r2SCAN+rVV10 predicts that Ag3 Te4 V1 (No. 215) has a B/G of 2.66, a v_l of 2.37 km s⁻¹, a transverse wave speed c_T of 1.19 km s⁻¹, a Debye-averaged speed of sound of 1.33 km s⁻¹, a T_D of 126 K and a minimum lattice thermal conductivity of 0.26 W/(m K).

r2SCAN + SOC gives Ac2 H1 N3 Ti1 (No. 71) a SOC-corrected r2SCAN band gap of 0.24 eV.

DFT-r2SCAN gives Au1 Ca2 Sn1 (No. 123) a plasma frequency ω_p of 4.36 eV, a Fermi-surface rms average of v_F of 6.74 ×10⁵ m/s, a ρ_0λ product of 19.4 ×10⁻¹⁶ Ω m², an ω_p,min of 3.29 eV, a largest intraband plasma frequency of 5.95 eV and a product of bulk resistivity and mean free path (ρ_0λ) along the optimal axis of 12.1 ×10⁻¹⁶ Ω m².

DFT-r2SCAN predicts that Ir4 Mg3 Ti1 (No. 123) has a Bader partial charge averaged over Mg sites of 1.62 e, a Bader partial charge averaged over Ti sites of 1.62 e and a Bader partial charge averaged over Ir sites of -1.62 e.

DFT-HSE06 gives K2CoF6 (Fm-3m) a theoretical smallest valence-to-conduction band separation at the same k-point of 3.86 eV.

DFT-r2SCAN predicts that Co4 Ni1 Pt5 (No. 123) has a V/N of 13 Å³ per atom.

r2SCAN+rVV10 predicts that C₉H₁₁BrN₂O₃ (No. 2) has a bulk modulus B_0 of 15 GPa.

DFT-r2SCAN gives La4Pt2Au (I41/amd) a Bader partial charge averaged over La sites of 1.40 e, a Bader partial charge averaged over Pt sites of -1.83 e and a Bader partial charge averaged over Au sites of -1.93 e.

r2SCAN+rVV10 gives BaZrBi2 (R-3m) an unscreened free-electron (Drude) plasma energy of 2.24 eV, a lowest of the three principal unscreened plasma energies of 1.94 eV, a lowest plasmon frequency of 11.63 eV, a solar absorptivity of the opaque material of 56 %, a VLT (10 nm film) of 38 % and a hyperbolic bandwidth of 0.00 eV.

r2SCAN+rVV10 shifted to the HSE06 gap gives Ca3 I2 Sn1 (No. 71) a static index of refraction (electronic only) of 2.90, a high-frequency dielectric constant ε_∞ of 8.39, a n at 589 nm of 3.26, a long-wavelength Δn of 0.229, a birefringence at 589 nm of 1.006 and an E_onset (direct absorption, α = 1/μm) of 0.75 eV.

DFT-r2SCAN predicts that Na4PdTi3S8 (Pm) has a heat of formation of -1.4 eV/atom.

DFT-r2SCAN predicts that Pd2 Ru1 Sc3 (No. 123) has a mean Bader atomic volume of scandium of 10.5 Å^3, a mean Bader atomic volume of ruthenium of 23.9 Å^3 and a mean Bader atomic volume of palladium of 24.1 Å^3.

DFT-r2SCAN gives In2 Zn1 (No. 225) a PDOS(E_F) of zinc 3d orbitals per eV per atom of Zn of 0.011, a PDOS(E_F) of indium 5s orbitals per eV per atom of In of 0.10 and a PDOS(E_F) of indium 5p orbitals per eV per atom of In of 0.35.

DFT-r2SCAN predicts that As1 Ge1 Ir2 (No. 26) has a lightness (L*) of 74, a CIELAB a* of 1, a b* of -1 and a C*_ab of 2.

DFT-HSE06 gives Li4ZnFeO6 (C2) a largest sphere-integrated Fe moment magnitude of 2.67 μ_B, a largest sphere-integrated O moment magnitude of 0.24 μ_B and a largest sphere-integrated Zn moment magnitude of 0.17 μ_B.

DFT-r2SCAN gives SrPd6As4 (P-6m2) a Bader partial charge averaged over Sr sites of 1.39 e, a Bader partial charge averaged over Pd sites of -0.14 e and a Bader partial charge averaged over As sites of -0.14 e.

r2SCAN+rVV10 predicts that Be1 Rb1 Te3 Ti1 (No. 11) has a magnitude of the Ti spin magnetic moment with spin-orbit coupling of 0.91 μ_B and a net spin magnetic moment including spin–orbit interaction of 1.00 μB per formula unit.

r2SCAN shifted to the HSE06 gap gives CmO(OH) (No. 11) a refractive index at 589 nm normal to the ab plane of 1.96, a refractive index at 589 nm for light polarized along a of 2.01 and a refractive index along the b axis at 589 nm of 2.02.

r2SCAN+rVV10 predicts that S4 Sb1 U1 (No. 12) has a valence-band hole effective mass at an angle of 13° to c of 0.48 m0, a hole effective mass along [010] of 1.0 m0 and a hole effective mass at 13° from the normal to the bc plane of 2.3 m0.

r2SCAN shifted to the HSE06 gap gives Ag2 S1 (No. 129) a refractive index perpendicular to the c axis at 589 nm of 3.22 and a c-axis refractive index at 589 nm of 2.68. In experiments on Ag2 S1 (P21/c), the refractive index is 3.55 (at 589 nm) and the refractive index is 3.55 (at 589 nm, only one index listed).

DFT-r2SCAN predicts that the 99Ru Mössbauer spectrum of DyRuGa3 (Pm-3m) has a Ru isomer shift relative to Ru metal of -0.42 mm/s, a Ru quadrupole coupling constant of 0.23 mm/s, an electric field gradient V_zz at Ru of 3.00 ×10²¹ V/m² and a quadrupole asymmetry parameter for ruthenium of 0.00.

r2SCAN+rVV10 predicts that C₁₂H₁₂Br₂N₄O₃ (No. 4) has a closest H–O contact distance of 1.00 angstrom, a closest H–N contact distance of 1.01 angstrom, a closest C–H contact distance of 1.08 angstrom, a closest C–O contact distance of 1.24 angstrom, a closest C–N contact distance of 1.35 angstrom and a first-neighbor distance r(C–C) of 1.38 angstrom.

DFT-r2SCAN predicts that Ag1 Cd1 Pu1 (No. 187) has a plutonium 6d occupation number per atom of 2.9, a centroid of the occupied Pu 6d PDOS (E_F = 0) of -2.26 eV, a plutonium 5f occupation number per atom of 5.5, a centroid of the occupied Pu 5f PDOS (E_F = 0) of -1.10 eV, a silver 4d occupation number per atom of 9.8 and a centroid of the occupied Ag 4d PDOS (E_F = 0) of -4.91 eV.

DFT-r2SCAN predicts that Ga4 In1 Sr2 Zn3 (No. 115) has an elastic constant C11 of 108 GPa, an elastic constant C12 of 15.3 GPa, an elastic constant C13 of 42.6 GPa, an elastic constant C33 of 104 GPa, an elastic constant C44 of 41.6 GPa and an elastic constant C66 of 34.4 GPa.